| compound | symmetry | system | theory | remark | result |
|---|---|---|---|---|---|
| Cu solute atom at the [1-10]-axis Σ3 symmetric tilt CSL boundary on the (111) plane of bcc Ta | - | 0.76 nm² per solute atom | GGA-PBEsol | only its sign in r2SCAN was checked against measurements | ΔW_sep per solute atom (Rice-Wang), as-cleaved solute site, negative for embrittlement 0.38 eV |
| rhombohedral LaAlO3 | R-3c | Ge migration by the interstitial mechanism, path: the lowest for long-range travel, charge 0 | HSE | rough, as the host's stress is far from linear; depends on the cell's size; a rival form or path lies close; not checked against measurements | pressure derivative of the migration barrier, dE_m/dP 14.1 Å^3; dE_m/dε for in-plane biaxial strain, (001) plane (ε > 0 in tension) -332 meV/%; (∂Em/∂ε)_min over orientations, uniaxial stress along [100], tension positive -181 meV/%; max. dE_m/dε over orientations (uniaxial stress ∥ [100], tensile ε > 0) 49 meV/% |
| monoclinic hafnium oxide | P2_1/c | Mg–Sc complex (Mg_Hf–Sc_Hf), charge 0, spin 1/2, about C1 symmetry, nucleus: Hf with 7 O at 2.03 to 2.30 Å, 2.3 Å from the atom with the most spin | HSE | the isotropic part lacks core polarization | A_iso(¹⁷⁷Hf) -5.65 MHz; ¹⁷⁷Hf anisotropic hyperfine parameter b (A∥ = a + 2b) 0.66 MHz |
| clean Au(111) | - | ordered monolayer of the alkyne C14H26 (R-C≡CH → RCC* + ½ H2, R = dodecyl), 4.58 molecules/nm², 1 per cell | optB88-vdW on rev-vdW-DF2 geometries | this kind of calculation missed its lab check; such changes were mostly too negative; noisy by about 0.05 eV; without the herringbone reconstruction | work function difference (coated minus uncoated) -2.16 eV |
| hydrogen at an interstitial site near the junction of orthorhombic-phase HfO2(100) and amorphous Al2O3 | - | 0.7 Å inside o-HfO2 from interface #1, 1 O neighbours at charge +1, 2 Hf neighbours at charge -1 | TASK | one site in one model; shallow levels aren't counted; its depth differs with its charge | equilibrium defect charge state for EF at the orthorhombic HfO2 VBM 1 e; lowest-formation-energy charge state at the CBM of orthorhombic HfO2 -1 e |
| beta-silicon nitride | - | B–Hf complex (B_Si–Hf_Si), charge 0, spin 1/2, about Cs symmetry, nucleus: Hf with 5 N at 1.97 to 2.62 Å, part of the defect, 2.04 Å from the atom with the most spin | r²SCAN on HSE06 geometries | the isotropic part lacks core polarization | A_iso(¹⁷⁷Hf) -23.8 MHz; ¹⁷⁷Hf anisotropic hyperfine parameter b (A∥ = a + 2b) 4.39 MHz |
| Zr-O bond breaking by HF2⁻(aq) in ZrO2 modeled as a Zr(OH)3-OZr(OH)3 cluster | - | extra explicit waters: 2, etchant: 1 M, path: new group binds to the metal first | ωB97M-V/SMD//B3LYP-D4 | this method missed its lab check; the change with temperature is unreliable; the metal has fewer neighbors than in many solids, so may react far more easily than its film; the metal may hold too few waters; ωB97M-V's barriers on metals are below measured ones; forms with a further bridge, which can be much lower, were left out | effective activation Gibbs energy at 80 °C (maximum rise above the lowest preceding minimum, reactants included) 62.3 kJ/mol; log10 of the reaction rate per bond in 1/s from the Eyring equation at 80 °C with 1 M etchant 3.7 |
| amorphous In-Zn-O with In:Zn = 1:2 | - | Zn atom (bonded to 4 O at 1.88 to 2.11 Å), pristine structure from quench run 3 | r²SCAN with semicore states | such values missed their lab check; a learned potential made the glass | QCC C_Q for Zn-67 -27.1 MHz |
| GaP:Si (F-43m, [Si] = 1.5×10²¹ cm⁻³, 6.25% of the Ga sublattice) | - | without spin-orbit coupling, periodic arrangement of neutral dopant atoms, undoped bulk r2SCAN cell dimensions | r²SCAN | not checked against measurements | doping-induced valence band edge shift (aligned at the host cores) -0.111 eV; spectral weight retained by the valence band edge 97 %; Si character at the top of the valence band 0.7 %; shift of the conduction band minimum on doping, referenced to the host atomic cores -0.156 eV; spectral weight retained by the conduction band edge 95 %; Si contribution to the conduction band minimum 5.6 % |
| N2 molecule at an interstitial site in amorphous InGaZnO with an In:Ga:Zn ratio of 10:1:1 | - | void-adjacent site average | r²SCAN | a learned potential made the glass; not checked against measurements; a lower hop is often missed; one hop doesn't show how mobile it is | lowest Em (single N2 hop, q = 0) 1.37 eV |
| reaction 1/2 [RuCl2(CO)3]2(g) + 2/3 AlH3(N(CH3)3)(g) → Ru(s) + 2/3 AlCl3(g) + 2/3 N(CH3)3(g) + 3 CO(g) + H2(g) | - | - | ωB97M-V with measured sublimation enthalpies | this method missed its lab check | ΔHr at 298 K -0.25 eV |
| NbC | Fm-3m | V migration by the vacancy mechanism, on Nb's site, paired with a vacancy of Nb | RPBE on r²SCAN geometries | not checked against measurements; the ideal crystal is unstable in this method | solute–vacancy binding energy (positive = attractive) 0.04 eV |
| entrance-channel complex of the gas-phase Al(CH3)2Cl + SiH2I2 → Al(CH3)2I + SiH2ClI exchange reaction | - | total electron spin 0 | r²SCAN-D4//ωB97X-D3(BJ) | not checked against measurements | relative enthalpy at 298 K (vs. separated reactants) -29.3 kJ/mol |
| IGZO | P2/m | Al–Li complex (Al_Ga–Li_Zn), cation-ordered cell, M = 1 μB at charge 0, M = 0 μB at charge -1 | HSE | the pair isn't bound at some charges; from an extrapolated curve; such values missed their lab check | energy released on relaxing charge state 0 from the equilibrium geometry of charge state -1 to its own 0.94 eV; dimensionless Huang–Rhys coupling constant S for the defect relaxing in charge state 0 from its charge -1 geometry 25 |
| BAs | F-43m | under a constant hydrostatic pressure of 4 GPa, in shear on (111) along [11-2], other stresses relaxed, stress and strain counted from the hydrostatic state | GGA-PBEsol | - | shear stress (true) at 42% applied shear strain 18.4 GPa; shear stress (true) at 45.5% applied shear strain 18.6 GPa; shear stress (true) at 49% applied shear strain 18.5 GPa; shear stress (true) at 52.5% applied shear strain 18.4 GPa; shear stress (true) at 56% applied shear strain 17.8 GPa |
| single Al adatom at a B-type step on Al(111) with Ta in every other edge site | - | - | GGA-PBEsol | the same calculation in r2SCAN+rVV10 missed its lab check on metal adatoms; the added element's arrangement is assumed | adatom adsorption energy at the lower step edge, referenced to the isolated atom (negative if bound) -4.033 eV |
| Os2Al3 | I4/mmm | substrate-free layer, 1.76 nm thick, parallel to the (110) plane, thickness of 8 atomic planes | RPBE on rescaled r²SCAN geometries | - | density of states at the Fermi level 0.702 states/(eV atom) |
| reaction Ir(cod)(Cp)* → Ir(cod)* + (Cp)* on Ir(211) | - | cod: 1,5-cyclooctadiene | rev-vdW-DF2 | this method puts whole depositions too far uphill; an adsorbate's ring lies on the surface, and has nearly left its metal | ΔE of reaction with adsorbates at infinite separation -1.90 eV |
| amorphous Ga2O3 | - | O atom (bonded to 3 Ga; 2.51 Å from the defect) at an O vacancy (charge 0; the missing O was bonded to 3 Ga; nearest metals Ga at 1.4 Å, Ga at 1.5 Å, Ga at 2.8 Å, Ga at 3.2 Å and Ga at 3.3 Å) | HSE06 on r²SCAN geometries | such values missed their lab check; a learned potential made the glass | C_Q(¹⁷O) 5.74 MHz |
| GaEt3 adsorbed on chlorinated rutile TiO2(110), with 2.6 terminal Cl and 2.6 bridging Cl per nm² | - | coverage 0.87 per nm², reacted: split into GaC4H10 (on Cl) and C2H5 (on O), 1 Ga-C bond opened | rev-vdW-DF2//r²SCAN+rVV10 | not checked against measurements; depends on the slab's thickness; other products may be lower | ΔE_ads, reactive, from the gas phase (exothermic < 0) -1.58 eV |
| amorphous In-Ga-O with In:Ga = 3:1 | - | In atom (neighbours O at 2.15, 2.18, 2.20, 2.21, 2.38 and 2.40 Å; nearest metal Ga at 3.11 Å; 4.97 Å from the defect) at an O vacancy with one H 2.6 Å away (charge 0; as H on metal; the missing O was bonded to 2 In and 1 Ga; the metals nearest to the vacant site are Ga at 1.9 Å, In at 2.3 Å, In at 2.3 Å, Ga at 3.0 Å and In at 3.4 Å) | LAK on r²SCAN geometries | not checked against measurements; a learned potential made the glass; the isotropic part lacks core polarization; this form is never the stable one in HSE06 | a_iso(¹¹⁵In) 33.1 MHz; A_min(¹¹⁵In) (hyperfine principal value of smallest magnitude) 31.9 MHz; ¹¹⁵In hyperfine coupling tensor principal component (intermediate in magnitude) 32.5 MHz; ¹¹⁵In hyperfine interaction along the principal axis of strongest coupling 34.9 MHz |
| MgO | Fm-3m | Ni on Mg's site, charge 0, spin 1, about Oh symmetry, nucleus: Ni with 6 O at 2.11 Å, part of the defect and with the most spin | PBEsol on HSE06 geometries | transition-metal guests' couplings missed their lab check; the orbital term is left out, and may be large | ⁶¹Ni anisotropic hyperfine interaction constant b (A∥ = a + 2b) 0.00 MHz |
| the reaction Al(iPr-amd)(CH3)* → Al(CH3)* + iPr-amd* on Al/Cu-terminated θ-CuAl2(101) | - | iPr-amd: N,N'-diisopropylacetamidinate | RPBE//rev-vdW-DF2 | this method puts whole depositions too far uphill | ΔE of reaction with adsorbates at infinite separation 0.31 eV |
| InGaZnO4:Ge (R3m) at a doping concentration of 4.9×10²⁰ cm⁻³ (4% of Zn replaced) | - | layered Ga/Zn ordering, periodically repeated neutral impurities, r2SCAN lattice of the pure host crystal, spin-orbit coupling not included | r²SCAN | not checked against measurements | calculated undoped host band gap 1.749 eV |
| amorphous Al2O3 sandwiched between TiN(001) electrodes with 5.2 additional O atoms/nm² | - | O atom (bonded to 4 Al at 1.84 to 2.18 Å; 2.9 Å from the defect's centre; 5.0 Å into the amorphous Al2O3 from the electrode's outer plane) at an O vacancy (2.1 Å into the amorphous Al2O3 from the electrode's outer plane) in a stack | r²SCAN ΔSCF | atoms' shifts narrowly missed their lab check; one small model of the interface; the stack has a lower, rebuilt form; the shift's zero is unsure by a few tenths of an eV | O 1s BE shift (reference: mean peak position in defect-free amorphous Al2O3, 3–5.5 Å from the metal) 1.82 eV |
| hydroxylated wz-ZnO(0001) (5.6 μ-OH nm⁻²) | - | C atom (in C3H7O; bonded to 3 H and C; one of 2 alike) of reacted iPrOH (split into C3H7O (on Zn) and H (on O)), surface concentration Γ = 0.92 nm⁻² | r²SCAN on r²SCAN+rVV10 geometries | the slab has an unscreened polarization field; other products may be lower | ground-state partial charge on C from Bader analysis 0.00 e; final-state Bader charge of C, including the core-hole charge -1.09 e; change in adsorbate Bader electron population from the ground state to the core-hole state (overestimates electron transfer) 0.13; max–min spread in initial-state C 1s chemical shifts among like atoms 0.08 eV |
| dinickel silicide | Pnma | isostructural with Co2Si, axes chosen so that b < a < c, pulled parallel to [001], only the axial stress nonzero | r²SCAN | - | min. phonon freq. (17.5% tensile strain, small-supercell q-points, excl. Γ acoustic modes, imaginary if < 0) 0.94 THz |
| first activated complex formed as HCl splits the gallium–nitrogen bond of Ga(OH)F(H2O)-NHGa(OH)2(H2O) (a cluster mimicking GaN) in aqueous solution | - | 3 further explicit waters, etchant at 1 mol/L, its parts already together, a path on which the metal first binds the new group; at this point: Ga-Cl forms | ωB97M-V/SMD//B3LYP-D4 | - | Ga(central)–N(leaving) Wiberg index 0.55; charge of the central Ga in Knizia's intrinsic atomic orbital scheme 1.35 e; IAO-derived partial atomic charge on the N being displaced -0.96 e; Wiberg bond index of the forming Ga–Cl bond 0.21 |
| α-alumina | R-3c | Nb substituting for Al, M_tot = 2 μ_B at q = 0, M_tot = 3 μ_B at q = -1 | r²SCAN | this method missed its lab check | E(0/1−) - E_VBM 5.38 eV; E_CBM - E(0/1−) 1.77 eV |
| gaseous Ge(NH2)3 | - | name: triamidogermanium | binary-encounter-Bethe (BEB) theory on G0W0 levels//ωB97X-D3(BJ) | this method missed its lab check | maximum of the total ionization cross section σ_ion(E) for electron collisions 12.4 Å² |
| glassy In2O3 | - | In atom (bonded to 6 O at 2.10 to 2.27 Å), pristine structure from quench run 7 | LAK on r²SCAN geometries | such values missed their lab check, which had only other elements; a learned potential made the glass | ¹¹⁵In quadrupole coupling C_Q (eQV_zz/h) -169 MHz |
| a regular Si-Si bond with added NH near the interface of Si4O5N2 on Si(001) | - | 0.1 Å into the amorphous Si4O5N2 from interface 2 | HSE | one site in one model | net spin moment of the cell at charge +1 1 Bohr magnetons; Hirshfeld spin moment of the Si atom carrying the most spin, charge state +1 0.37 Bohr magnetons |